Within r2SCAN+rVV10, Tl₃InO₆ (thallium indium oxide) (R3̄) is found to have a calculated band gap of 0.07 eV.